Q: What does RPBE give for titanium at the Σ5 (210)[001] symmetric tilt grain boundary in bcc tungsten (one impurity atom per 0.90 nm²) (remark: the same calculation in r2SCAN missed its lab check)?
A: The solute segregation energy to the lowest-energy site from a substitutional site in bulk W (negative if bound) is -0.06 eV.